compound, functional, remark, "further energy gain over its best ordinary site (at a site away from the opening, at coarser settings) [eV]"
"h-BN monolayer (free-standing) with a four-atom hole from one N and its three neighbours, 6 rim atoms swapped for O, plus one Cl atom", r²SCAN+rVV10, not checked against measurements, 0.25